formula & symmetry & method & theoretical gap between filled and empty bands at the mesh's k-points, which can be wider than the band gap (0 if under 0.1 eV) [eV] \\
\hline
BaEuZr₂O₆ & P4/mmm, #123 & PBE+U & 1.98 \\
NiTeO₃ & Pnma, #62 & PBE+U & 2.83 \\
Sr₃CrAlO₆ & R3̄c, #167 & PBE+U & 3.72 \\
Cs₄V₂O₇ & P6₃/mmc, #194 & PBE+U & 3.62 \\